With r2SCAN, we obtain for F6 K2 Li1 Ru1 in No. 139 an average atomic basin volume of potassium from Bader analysis of 17.4 Å3, an average atomic basin volume of lithium from Bader analysis of 3.0 Å3, an average atomic basin volume of ruthenium from Bader analysis of 11.8 Å3 and an average atomic basin volume of fluorine from Bader analysis of 13.5 Å3.
With r²SCAN+rVV10 shifted to the HSE06 gap, we obtain for Na2TcI6 in R-3 a theoretical blueshift of the absorption onset from the bandgap of 0.11 eV, a photon energy hν at the 10 per micron onset of direct absorption of 2.17 eV, an optical absorption coefficient for vertical transitions at a wavelength of 589 nm of 3.8 per μm and a η_max of an ideal 0.5 μm thick solar cell (direct transitions only) of 22.6 %.
Calculations on Ba3 Cu2 Sb4 in No. 12 with r²SCAN+rVV10 yield a reflectivity at 450 nm of 41 %, a reflectivity at 550 nm of 40 %, a reflectivity at 633 nm of 47 % and a reflectivity at 650 nm of 48 %.
Calculations on In1 Sn4 Sr1 in No. 216 with r2SCAN yield an interband contribution to ε2 at 0.5 eV of 225, an interband contribution to ε2 at 0.75 eV of 140, an interband contribution to ε2 at 1 eV of 66, an interband contribution to ε2 at 1.25 eV of 40, an interband contribution to ε2 at 1.5 eV of 34 and an interband contribution to ε2 at 2 eV of 21.
With r²SCAN+U, we obtain for Mn2 O9 Sr3 Zr1 in No. 164 a size of the Zr NMR quadrupolar coupling CQ of 6.36 MHz and a highest Zr NQR frequency of 1.91 MHz.
Calculations on Mg5CrSe6 in C2/m with r2SCAN yield an electron m* (∥ b) of 2.5 mₑ, an effective electron mass m*e (∥ [101]) of 3.4 mₑ and an effective electron mass m*e (∥ [10−1]) of 7.4 mₑ.
With r2SCAN, we obtain for Au1 Pd6 Ti2 in No. 12 a bare intraband plasma frequency ħω_p of 3.02 eV, a minimum unscreened plasma energy over polarizations of 2.77 eV, a lowest-energy plasmon of 8.89 eV, a solar-weighted absorptance of an optically thick sample of 39 %, a daylight transmission at 10 nm thickness of 11 % and an energy width ΔE of the hyperbolic window of 0.00 eV.
With r2SCAN, we obtain for Al2 Cr1 V8 in No. 12 an electric field gradient Vzz at Cr of 3.65 ×10²¹ V/m², a Cr quadrupolar asymmetry parameter ηQ of 0.61, a size of the Cr NMR quadrupolar coupling CQ of 13.3 MHz, a highest Cr NQR frequency of 7.03 MHz, an electric field gradient Vzz at Al of -1.78 ×10²¹ V/m² and an Al quadrupolar asymmetry parameter ηQ of 0.16.